Simulation summary

Within r2SCAN with spin–orbit coupling, CH<sub>5</sub>ClN<sub>6</sub> in P2<sub>1</sub>/c is found to have a spin-orbit-induced spin splitting in the valence band of 0.00 meV, a spin-splitting coefficient α<sub>VB</sub> of 0.00 eV Å, a SOC-induced conduction-band spin splitting of 0.00 meV and a CB spin-splitting coefficient α of 0.00 eV Å.
Within GW (G₀W₀@r2SCAN), Ba<sub>2</sub>LaSbO<sub>6</sub> in R-3 is found to have a calculated band gap of 6.40 eV.
SrAu<sub>2</sub>BiSb in P2<sub>1</sub>/m was studied in r2SCAN+rVV10, where its DOS at the Fermi level equals 0.22 per eV per atom.
Within r2SCAN+rVV10, C5H8Cl8N6O4P6 in P-1 is found to have an average Bader charge of C of 0.34 e, an average Bader charge of H of 0.08 e, an average Bader charge of P of 3.48 e, an average Bader charge of O of -1.37 e, an average Bader charge of N of -2.14 e and an average Bader charge of Cl of -0.62 e.
Zr<sub>3</sub>ZnAl<sub>3</sub> in C2/m was studied in DFT-r2SCAN, where its unscreened plasma energy of the conduction electrons equals 4.19 eV, its minimum Drude plasma frequency over polarization directions equals 2.52 eV, its lowest plasmon energy equals 15.90 eV, its α<sub>s</sub> (opaque sample) equals 47 %, its light transmittance τ<sub>v</sub> of a 10 nm layer equals 29 % and its spectral extent of optical hyperbolicity equals 0.00 eV.
Within r2SCAN+rVV10, Na<sub>2</sub>Ca<sub>3</sub>Br<sub>6</sub>Cl<sub>2</sub> in R-3m is found to have an energy separation ΔE to the next valence band of 0.00 eV.
Within DFT-r2SCAN, Y<sub>2</sub>Pd<sub>2</sub>Cu in C2/m is found to have an imaginary part of the dielectric constant due to interband transitions at 0.5 eV of 62, an imaginary part of the dielectric constant due to interband transitions at 0.75 eV of 45, an imaginary part of the dielectric constant due to interband transitions at 1 eV of 35, an imaginary part of the dielectric constant due to interband transitions at 1.25 eV of 25, an imaginary part of the dielectric constant due to interband transitions at 1.5 eV of 19 and an imaginary part of the dielectric constant due to interband transitions at 2 eV of 14.
Li<sub>2</sub>Ag<sub>2</sub>ZnF<sub>6</sub> in C2/m was studied in DFT-HSE06, where its calculated min. direct gap equals 3.99 eV and its calculated fundamental gap including spin–orbit effects equals 3.76 eV.
Within DFT-r2SCAN, CaAu<sub>4</sub>Al<sub>8</sub>Si in I4/mmm is found to have a formation energy per atom of -0.54 eV per atom.
Within r2SCAN+rVV10, AgMgIn4Se8 in R3m is found to have a shortest Ag–Se distance of 2.55 Å, a shortest In–Se distance of 2.61 Å and a shortest Mg–Se distance of 2.67 Å.
Within DFT-r2SCAN, ScFeCoSi<sub>2</sub> in I-4m2 is found to have a main component V<sub>zz</sub> of the EFG tensor at Co of 0.39 ×10²¹ V/m², an EFG asymmetry (Co) of 0.00, an absolute value of eQV_zz/h at the cobalt nucleus of 3.95 MHz, a max. NQR freq. (Co) of 0.847 MHz, a main component V<sub>zz</sub> of the EFG tensor at Si of 1.73 ×10²¹ V/m² and an EFG asymmetry (Si) of 0.59.
Cu<sub>6</sub>OF<sub>11</sub> in P1 was studied in DFT-r2SCAN, where its main component V<sub>zz</sub> of the EFG tensor at O equals -16.5 ×10²¹ V/m², its EFG asymmetry (O) equals 0.67, its absolute value of eQV_zz/h at the oxygen nucleus equals 10.2 MHz and its max. NQR freq. (O) equals 2.85 MHz.
C<sub>16</sub>H<sub>14</sub>N<sub>2</sub>O in P2<sub>1</sub>/m was studied in DFT-HSE06, where its calculated band gap equals 2.41 eV.
Na<sub>3</sub>Li<sub>3</sub>Mn<sub>2</sub>(CO<sub>3</sub>)<sub>2</sub>(PO<sub>4</sub>)<sub>2</sub> in P1 was studied in DFT-HSE06, where its calculated min. direct gap equals 5.17 eV.
Co<sub>3</sub>Pd<sub>4</sub> in C2/m was studied in DFT-r2SCAN, where its K<sub>0</sub> equals 175 GPa.
Within DFT-r2SCAN, Ca<sub>2</sub>Pd<sub>5</sub>InAl<sub>2</sub> in P4/mbm is found to have a ratio of absorption cross-section to particle volume for a small sphere suspended in water at wavelengths of 400 to 700 nm of 30 μm²/μm³ and a ratio of absorption cross-section to particle volume for a small sphere suspended in water at wavelengths of 700 to 1350 nm of 4.1 μm²/μm³.
Within DFT-r2SCAN, PdPt<sub>2</sub>Zn<sub>8</sub> in Immm is found to have an average Bader charge of Pd of -0.68 e, an average Bader charge of Pt of -1.16 e and an average Bader charge of Zn of 0.37 e.
Within DFT-r2SCAN, HfIr<sub>3</sub>Al<sub>2</sub> in P4/mmm is found to have an average imaginary part of the interband relative permittivity (800–2500 nm) of 9.4.
La<sub>7</sub>Y in P-6m2 was studied in DFT-r2SCAN, where its first-neighbor distance r(La–La) equals 3.74 Å and its shortest La–Y distance equals 3.74 Å.
Within DFT-r2SCAN, YIr<sub>6</sub>Si<sub>4</sub> in P-6m2 is found to have a plasma energy ħω_p of 2.73 eV, a root-mean-square Fermi velocity of 3.79 ×10⁵ m/s, a bulk resistivity × electron mean free path of 28.5 ×10⁻¹⁶ Ω m², a plasma frequency along the direction where it is lowest of 2.45 eV, a Drude plasma energy (maximum over directions) of 3.23 eV and a ρλ product along the best axis of 22.8 ×10⁻¹⁶ Ω m².
Within DFT-r2SCAN, Bi<sub>2</sub>CdO<sub>4</sub> in I4<sub>1</sub>/amd is found to have an average Bader charge of Bi of 1.81 e, an average Bader charge of Cd of 1.32 e and an average Bader charge of O of -1.23 e.
Within r2SCAN+U, MgNiPtO4 in Imma is found to have an antiferromagnetic ordering temperature of 14 K, a magnetic ordering temperature in the mean-field approximation of 27 K, a Θ<sub>CW</sub> of -0.49 K, a spin-wave bandwidth of 16 meV, a maximum magnon velocity of 2.3 km s⁻¹ and a minimum magnon velocity v<sub>min</sub> of 0.82 km s⁻¹.
Within DFT-HSE06, C₄H₁₀DyN₃O₁₂ in P1̄, no. 2 (remark: 4f levels left out) is found to have a calculated band gap of 5.19 eV.
Ag<sub>5</sub>AuGa<sub>2</sub> in Immm was studied in DFT-r2SCAN, where its real part of the relative permittivity at 633 nm equals -17 and its imaginary part of the dielectric function at 633 nm equals 16.